ωB97M-V/C-PCM//B3LYP-D4 gives the aqueous cleavage of the Si-N bond of Si(NH2)3-NHSi(NH2)3 (a cluster model of silicon nitride) by HF (3 further explicit waters, etchant at 1 mol/L, associative path) (remark: this method missed its lab check; probably overstates the barrier, as another protonated group would leave first; ωB97M-V's Si-N barriers are far below those from measured etch rates) a Gibbs energy barrier at 25 °C (largest rise from the reactants or any minimum reached first) of 59.4 kJ/mol and a log10 of the Eyring rate per bond in s⁻¹ (25 °C, 1 mol/L of etchant) of 2.4. LC-ωPBE-D3(BJ)/SMD//B3LYP-D4 predicts that Si–N bond cleavage in the silicon nitride cluster model Si(NH2)3-NHSiH3 by HF with acetic acid in aqueous solution (1 M pre-complexed etchant, +3 explicit H2O, associative route) (remark: this method missed its lab check; probably overstates the barrier, as another protonated group would leave first; ωB97M-V's Si-N barriers are far below those from measured etch rates) has a Gibbs energy barrier at 25 °C (largest rise from the reactants or any minimum reached first) of 35.4 kJ/mol and a log10 of the Eyring rate per bond in s⁻¹ (25 °C, 1 mol/L of preassociated etchant) of 6.6. ωB97M-V/SMD//B3LYP-D4 gives the aqueous Sn–O cleavage reaction between NH2OH (reacting at its O site) and Sn(OH)3-OSn(OH)3 (a molecular model of SnO2) (pathway other than the lowest located, new ligand first coordinates at the metal center, 3 additional waters treated explicitly, 1 molar etchant) (remark: this method missed its lab check; the metal has fewer neighbors than in many solids, so may react far more easily than its film; the metal may hold too few waters; ωB97M-V's barriers on metals are below measured ones; forms with a further bridge, which can be much lower, were left out) a Gibbs energy barrier at 25 °C (largest rise from the reactants or any minimum reached first) of 66.6 kJ/mol. r2SCAN-D4/SMD//B3LYP-D4 predicts that aqueous-phase scission of the gallium–nitrogen bond in GaCl2(H2O)-NH2 (a molecular model for GaN) by HCl (extra explicit H2O: 3, etchant: 1 mol/L, preassociated, pathway: metal binds incoming ligand first) (remark: this method missed its lab check; the metal has fewer neighbors than in many solids, so may react far more easily than its film; the metal may hold too few waters; ωB97M-V's barriers on metals are below measured ones) has a Gibbs energy barrier at 25 °C (largest rise from the reactants or any minimum reached first) of 43.7 kJ/mol and a log10 of the Eyring rate per bond in s⁻¹ (25 °C, 1 mol/L of preassociated etchant) of 5.1. ωB97M-V/C-PCM//B3LYP-D4 predicts that the aqueous cleavage of the Si-O bond of Si(CH3)-O at a corner of the cage Si4O6, whose other corners bear H (a cluster model of a low-k organosilicate) by HF (3 further explicit waters, etchant at 1 mol/L, associative path) (remark: this method missed its lab check) has a Gibbs energy barrier at 25 °C (largest rise from the reactants or any minimum reached first) of 66.6 kJ/mol and a log10 of the Eyring rate per bond in s⁻¹ (25 °C, 1 mol/L of etchant) of 1.1. PBE0-D3(BJ)/SMD//B3LYP-D4 gives the aqueous-phase attack of the OH⁻ ion that cleaves the Si–N bond of Si(NH2)2F-NH2 (a cluster representing silicon nitride) (associative pathway, 3 additional explicit waters, etchant concentration 1 mol/L) (remark: this method missed its lab check; ωB97M-V's Si-N barriers are far below those from measured etch rates) a Gibbs energy barrier at 25 °C (largest rise from the reactants or any minimum reached first) of 64.2 kJ/mol and a log10 of the Eyring rate per bond in s⁻¹ (25 °C, 1 mol/L of etchant) of 1.6. r2SCAN-D4/SMD//B3LYP-D4 predicts that attack of F⁻ in water that cleaves the Si–N bond at the Si(OH)-NH corner of a Si4(NH)6 cage (a model of silicon nitride with the other corners H-capped) (associative pathway, 3 additional explicit waters, etchant concentration 1 mol/L) (remark: this method missed its lab check; ωB97M-V's Si-N barriers are far below those from measured etch rates) has a Gibbs energy barrier at 25 °C (largest rise from the reactants or any minimum reached first) of 42.1 kJ/mol and a log10 of the Eyring rate per bond in s⁻¹ (25 °C, 1 mol/L of etchant) of 5.4. ωB97M-V/C-PCM//B3LYP-D4 predicts that HF2⁻-mediated Ga–N bond breaking with NH4⁺ participation in the GaN model compound Ga(OH)2(H2O)-NHGa(OH)2(H2O) in water (extra explicit H2O: 3, etchant: 1 mol/L, preassociated, pathway: metal binds incoming ligand first) (remark: this method missed its lab check; the metal has fewer neighbors than in many solids, so may react far more easily than its film; the metal may hold too few waters; ωB97M-V's barriers on metals are below measured ones; forms with a further bridge, which can be much lower, were left out) has a Gibbs energy barrier at 25 °C (largest rise from the reactants or any minimum reached first, even off the path) of 57.0 kJ/mol and a log10 of the Eyring rate per bond in s⁻¹ (25 °C, 1 mol/L of preassociated etchant) of 2.8. DLPNO-CCSD(T)/CBS//B3LYP-D4 plus ωB97M-V/SMD solvation predicts that Si-Si bond cleavage in Si(OH)2F-SiH3 (a cluster model of silicon) by OH⁻ in aqueous solution (associative pathway, 3 additional explicit waters, etchant concentration 1 mol/L) (remark: this method missed its lab check) has a Gibbs energy barrier at 25 °C (largest rise from the reactants or any minimum reached first) of 51.2 kJ/mol and a log10 of the Eyring rate per bond in s⁻¹ (25 °C, 1 mol/L of etchant) of 3.8. ωB97M-V/C-PCM//B3LYP-D4 predicts that Si-O bond breaking by HF2⁻(aq) in SiO2 modeled as a Si(OH)3-OSi(OH)3 cluster (no further explicit waters, etchant at 1 mol/L, associative path) (remark: this method missed its lab check; with so few waters the separated reactants lie too high, so the etchant seems too reactive) has a Gibbs energy barrier at 25 °C (largest rise from the reactants or any minimum reached first) of 43.7 kJ/mol and a log10 of the Eyring rate per bond in s⁻¹ (25 °C, 1 mol/L of etchant) of 5.1. PBE0-D3(BJ)/SMD//B3LYP-D4 gives the aqueous cleavage of the Ge-Si bond of GeH2(SiH3)-SiH3 (a cluster model of SiGe) by H3PO4 (3 further explicit waters, etchant at 1 mol/L, direct path with no adduct) (remark: this method missed its lab check; ωB97M-V's barriers for Ge and SiGe are far above those from measured etch rates) a Gibbs energy barrier at 25 °C (largest rise from the reactants or any minimum reached first) of 179.5 kJ/mol and a log10 of the Eyring rate per bond in s⁻¹ (25 °C, 1 mol/L of etchant) of -18.7. r2SCAN-D4/SMD//B3LYP-D4 gives the reaction of HF2⁻ with the SiGe oxide model cluster SiF3-OGe(OH)3 in water that breaks the Si–O bond (with 3 extra explicit water molecules and 1 M etchant, via an associative route other than the lowest route identified) (remark: this method missed its lab check; rough, as a constrained structure stands in for a saddle) a Gibbs energy barrier at 25 °C (largest rise from the reactants or any minimum reached first) of 23.5 kJ/mol. LC-ωPBE-D3(BJ)/SMD//B3LYP-D4 gives the aqueous cleavage of the Ge-S bond of GeH2(OH)-SGeH3 (a cluster model of GeS2) by H3PO4 (3 further explicit waters, etchant at 1 mol/L, direct path with no adduct) (remark: this method missed its lab check) a Gibbs energy barrier at 25 °C (largest rise from the reactants or any minimum reached first) of 85.2 kJ/mol and a log10 of the Eyring rate per bond in s⁻¹ (25 °C, 1 mol/L of etchant) of -2.1. LC-ωPBE-D3(BJ)/SMD//B3LYP-D4 gives aqueous-phase Si–N bond cleavage by H2O in the silicon nitride model cluster Si(NH2)3-NHSiF3 (pure water, 3 explicit water molecules added, via the associative pathway) (remark: this method missed its lab check; probably overstates the barrier, as another protonated group would leave first; ωB97M-V's Si-N barriers are far below those from measured etch rates) a Gibbs energy barrier at 25 °C (largest rise from the reactants or any minimum reached first, even off the path) of 99.9 kJ/mol and a log10 of the Eyring rate per bond in s⁻¹ (25 °C, in pure water) of -4.7. LC-ωPBE-D3(BJ)/SMD//B3LYP-D4 predicts that the aqueous cleavage of the Y-O bond of Y(OH)2(H2O)-OY(OH)2(H2O) (a cluster model of Y2O3) by water (3 further explicit waters, in pure water, hydrolysis) (remark: this method missed its lab check; rough, as its top isn't a saddle; the metal has fewer neighbors than in many solids, so may react far more easily than its film; the metal may hold too few waters; ωB97M-V's barriers on metals are below measured ones; forms with a further bridge, which can be much lower, were left out) has a Gibbs energy barrier at 25 °C (largest rise from the reactants or any minimum reached first) of 35.1 kJ/mol and a log10 of the Eyring rate per bond in s⁻¹ (25 °C, in pure water) of 6.6. ωB97M-V/C-PCM//B3LYP-D4 gives low-k OSG Si-C hydrolysis (aqueous, ethylenediamine-assisted, cluster model Si(OSiH3)3-CH3) (associative pathway, 3 additional explicit waters, etchant concentration 1 mol/L) (remark: this method missed its lab check) a Gibbs energy barrier at 25 °C (largest rise from the reactants or any minimum reached first) of 157.7 kJ/mol and a log10 of the Eyring rate per bond in s⁻¹ (25 °C, 1 mol/L of etchant) of -14.8. DLPNO-CCSD(T)/CBS//B3LYP-D4 plus ωB97M-V/SMD solvation predicts that hydrolytic cleavage of the silicon–nitrogen bond of the SiCN model compound Si(CH3)(OH)2-NHSiH3 by H2O in an aqueous medium (in pure water, 3 extra waters treated explicitly, associative pathway other than the most favorable one found) (remark: this method missed its lab check; ωB97M-V's Si-N barriers are far below those from measured etch rates) has a Gibbs energy barrier at 25 °C (largest rise from the reactants or any minimum reached first) of 114.6 kJ/mol. ωB97M-V/SMD//B3LYP-D4 gives HF-induced Si–Si bond scission in the silicon model cluster SiH(SiH3)(OH)–SiH3 in the aqueous phase (with 3 extra explicit water molecules and 1 M etchant, via an associative route other than the lowest route identified) (remark: this method missed its lab check) a Gibbs energy barrier at 25 °C (largest rise from the reactants or any minimum reached first) of 88.5 kJ/mol. ωB97M-V/SMD//B3LYP-D4 gives the aqueous cleavage of the Si-O bond of Si(OSiH3)3-OH (a cluster model of SiO2) by water (helped by H3PO4) (3 further explicit waters, etchant at 1 mol/L, associative path) (remark: this method missed its lab check) a Gibbs energy barrier at 25 °C (largest rise from the reactants or any minimum reached first) of 79.3 kJ/mol, a log10 of the Eyring rate per bond in s⁻¹ (25 °C, 1 mol/L of etchant) of -1.1 and a log10 of the second-order Eyring rate constant per bond in L mol⁻¹ s⁻¹ (25 °C, dilute limit) of -1.1. r2SCAN-D4/SMD//B3LYP-D4 gives aqueous-phase scission of the silicon–oxygen bond in Si(OSiH3)(OH)2-OSiH3 (a molecular model for SiO2) by NH3 (associative pathway, 3 additional explicit waters, etchant concentration 1 mol/L) (remark: this method missed its lab check) a Gibbs energy barrier at 25 °C (largest rise from the reactants or any minimum reached first) of 107.9 kJ/mol and a log10 of the Eyring rate per bond in s⁻¹ (25 °C, 1 mol/L of etchant) of -6.1. LC-ωPBE-D3(BJ)/SMD//B3LYP-D4 gives the hydrolysis of the Si–Cl bond in SiH(SiH3)2–Cl (a cluster model of halogen-etched silicon) in aqueous solution (3 additional explicit water molecules, pure water, direct pathway without an adduct, not the lowest path found) (remark: this method missed its lab check) a Gibbs energy barrier at 25 °C (largest rise from the reactants or any minimum reached first) of 34.5 kJ/mol. LC-ωPBE-D3(BJ)/SMD//B3LYP-D4 gives the wet-etch step in which aqueous F⁻ breaks the Ge-H bond of the germanium model cluster Ge(GeH3)2(OH)-H (with 3 extra explicit water molecules and 1 M etchant, via an associative route other than the lowest route identified) (remark: this method missed its lab check; rough, as a constrained structure stands in for a saddle; ωB97M-V's barriers for Ge and SiGe are far above those from measured etch rates) a Gibbs energy barrier at 25 °C (largest rise from the reactants or any minimum reached first) of 159.6 kJ/mol. ωB97M-V/SMD//B3LYP-D4 predicts that the aqueous cleavage of the Si-B bond of SiH2(OH)-BH3⁻ (a cluster model of boron-doped silicon) by water (in neat water with 3 additional explicit waters, direct route without adduct formation) (remark: this method missed its lab check) has a Gibbs energy barrier at 25 °C (largest rise from the reactants or any minimum reached first) of 146.5 kJ/mol and a log10 of the Eyring rate per bond in s⁻¹ (25 °C, in pure water) of -12.9. r2SCAN-D4/SMD//B3LYP-D4 predicts that the aqueous cleavage of the Si-O bond of Si(OH)-O at a bridgehead of the cage Si(OSiH2O)3SiH (a cluster model of SiO2) by HF with H3O⁺ (explicit solvation by 3 extra waters, 1 molar etchant in preassociated form, associative channel, distinct from the lowest channel identified) (remark: this method missed its lab check) has a Gibbs energy barrier at 25 °C (largest rise from the reactants or any minimum reached first) of 74.8 kJ/mol. ωB97M-V/SMD//B3LYP-D4 predicts that the aqueous cleavage of the Si-O bond of Si(CH3)3-OSi(OH)3 (a cluster model of a silylated oxide or low-k film) by acid hydrolysis with H3O⁺ (direct mechanism with no adduct intermediate, 3 additional explicit waters, etchant concentration 1 mol/L) (remark: this method missed its lab check; probably too high, as the hydronium must stay beside the bond) has a Gibbs energy barrier at 25 °C (largest rise from the reactants or any minimum reached first) of 93.3 kJ/mol, a log10 of the Eyring rate per bond in s⁻¹ (25 °C, 1 mol/L of etchant) of -3.6 and a log10 of the second-order Eyring rate constant per bond in L mol⁻¹ s⁻¹ (25 °C, dilute limit) of -3.6. ωB97M-V/C-PCM//B3LYP-D4 predicts that Si–Si bond hydrolysis by liquid water at the (100)-like SiF2-Si edge site of the H-terminated Si10 cage cluster (pure water, 3 explicit water molecules added, via the associative pathway) (remark: this method missed its lab check) has a Gibbs energy barrier at 25 °C (largest rise from the reactants or any minimum reached first) of 70.5 kJ/mol and a log10 of the Eyring rate per bond in s⁻¹ (25 °C, in pure water) of 0.4. LC-ωPBE-D3(BJ)/SMD//B3LYP-D4 gives Si-Si bond cleavage in SiH2(OH)-SiF3 (a cluster model of silicon) by OH⁻ in aqueous solution (associative pathway, 3 additional explicit waters, etchant concentration 1 mol/L) (remark: this method missed its lab check) a Gibbs energy barrier at 25 °C (largest rise from the reactants or any minimum reached first) of 48.7 kJ/mol and a log10 of the Eyring rate per bond in s⁻¹ (25 °C, 1 mol/L of etchant) of 4.3. r2SCAN-D4/SMD//B3LYP-D4 gives the aqueous cleavage of the Si-O bond of Si(CH(CH3)2)(OH)2-OSiH3 (a cluster model of a low-k film or a silane's monolayer) by acid hydrolysis with H3O⁺ (3 further explicit waters, etchant at 1 mol/L, associative path) (remark: this method missed its lab check; probably too high, as the hydronium must stay beside the bond) a Gibbs energy barrier at 25 °C (largest rise from the reactants or any minimum reached first) of 94.0 kJ/mol and a log10 of the Eyring rate per bond in s⁻¹ (25 °C, 1 mol/L of etchant) of -3.7. ωB97M-V/SMD//B3LYP-D4 gives hydrolytic cleavage of the germanium–sulfur bond of the GeS2 model compound GeH2(OH)-SGeH3 by H2O in an aqueous medium (3 additional explicit water molecules, pure water, direct pathway without an adduct, not the lowest path found) (remark: this method missed its lab check) a Gibbs energy barrier at 25 °C (largest rise from the reactants or any minimum reached first) of 102.0 kJ/mol. ωB97M-V/C-PCM//B3LYP-D4 gives the aqueous cleavage of the Si-N bond of SiF3-NHSiH3 (a cluster model of silicon nitride) by NH2O⁻ (3 further explicit waters, etchant at 1 mol/L, associative path) (remark: this method missed its lab check; ωB97M-V's Si-N barriers are far below those from measured etch rates) a Gibbs energy barrier at 25 °C (largest rise from the reactants or any minimum reached first) of 34.9 kJ/mol and a log10 of the Eyring rate per bond in s⁻¹ (25 °C, 1 mol/L of etchant) of 6.7. r2SCAN-D4/SMD//B3LYP-D4 gives the Si–O bond-breaking reaction of Si(OH)3-OGa(OH)2(H2O) (a molecular model of gallium silicate) with HF and H3O⁺ acting together in water (explicit solvation by 3 extra waters, 1 molar etchant in preassociated form, associative channel, distinct from the lowest channel identified) (remark: this method missed its lab check; the metal has fewer neighbors than in many solids, so may react far more easily than its film; the metal may hold too few waters; forms with a further bridge, which can be much lower, were left out) a Gibbs energy barrier at 25 °C (largest rise from the reactants or any minimum reached first) of 50.8 kJ/mol. r2SCAN-D4/SMD//B3LYP-D4 predicts that the aqueous cleavage of the Y-O bond of YCl2(H2O)-OY(OH)2(H2O) (a cluster model of Y2O3) by HF (3 further explicit waters, etchant at 1 mol/L, a path on which the metal first binds the new group) (remark: this method missed its lab check; the metal has fewer neighbors than in many solids, so may react far more easily than its film; the metal may hold too few waters; ωB97M-V's barriers on metals are below measured ones; forms with a further bridge, which can be much lower, were left out) has a Gibbs energy barrier at 25 °C (largest rise from the reactants or any minimum reached first) of 38.6 kJ/mol and a log10 of the Eyring rate per bond in s⁻¹ (25 °C, 1 mol/L of etchant) of 6.0.